First-principles data

| Crystal | System | Method | Energy of a vacancy of the least electronegative element with the RPA's correction [eV] |
|---|---|---|---|
| MoB-type tungsten monoboride | neutral V$_{\mathrm{W}}$ | r2SCAN with the RPA's correction | 1.61 |
| MnP-type nickel monogermanide | neutral V$_{\mathrm{Ni}}$ | r2SCAN with the RPA's correction | 1.27 |